First-principles data

Task: estimate the HSE06 on r2SCAN geometries result for an In atom (neighbours O at 2.08, 2.18, 2.21, 2.28 and 2.31 Å; H at 2.02 Å; nearest metal Zn at 2.96 Å; 2.02 Å from the defect) at an O vacancy with one H 2.0 Å away (charge 0; as H on metal; the missing O was bonded to 2 In and 2 Zn; the metals nearest to the vacant site are In at 2.1 Å, In at 2.2 Å, Zn at 2.2 Å, Zn at 2.4 Å and Zn at 3.4 Å) in amorphous phase of In-Ga-Zn-O with 2:1:1 cation stoichiometry (remark: a learned potential made the glass; it may ionize in a larger cell; this form is never the stable one in HSE06).
Answer: s-orbital spin population in the atom's PAW sphere 0.009 electrons, p spin population ρp inside the atom's PAW sphere 0.008 electrons and nd↑ − nd↓ in the atom's PAW sphere 0.002 electrons

Q: What does DFT (r2SCAN) give for the recoil ejection of MoN from the surface of initially bare Mo(110), then modified (added N: 4.8 per nm²) (kick along the outward normal to the group MoN as a whole with ligands that it shared with its neighbours, which has 10 Mo-Mo, 1 Mo-N and 2 N-Mo bonds to the surface and whose Mo lies 0.94 Å below the highest atom, 0.84 nm² cell at 0 K)?
A: The ⟨d(Mo-Mo)⟩ to the surface before the kick is 2.96 Å, the initial length of the Mo–N bond to the surface is 2.09 Å, the ⟨d(N-Mo)⟩ to the surface before the kick is 1.96 Å, the initial Mo-N bond length within the group is 2.00 Å, the total Bader charge of the group before recoil is -0.50 e and the q_Bader of the kicked Mo (before the kick) is 0.61 e.